Computed values

With r²SCAN, we obtain for Sr4Ta3VO12 (space group R-3) a polarization contrast in reflectance at 555 nm of 8 points.
Calculations on Nd6O26Sr21 (space group I4/mmm, #139) with r²SCAN yield a polarization contrast in reflectance at 555 nm of 17 points.
Calculations on Ca2P5Th4 (space group R-3m, #166) with r²SCAN yield a polarization contrast in reflectance at 555 nm of 1 points.
With r²SCAN, we obtain for Na2WMoO6 (space group Fm-3m) a polarization contrast in reflectance at 555 nm of 0 points.
With r²SCAN, we obtain for Ca3N8TaZr4 (space group R-3m, #166) a polarization contrast in reflectance at 555 nm of 2 points.
With r²SCAN, we obtain for GeH3K2 (space group P3m1, #156) a polarization contrast in reflectance at 555 nm of 32 points.
Calculations on Sr3FeVReO9 (space group P4mm) (wavelength: 555, thickness: 200) with r²SCAN yield a polarization contrast in reflectance at 555 nm of 1 points.
Calculations on AlO2Pd (space group R-3m, #166) with r²SCAN yield a polarization contrast in reflectance at 555 nm of 8 points.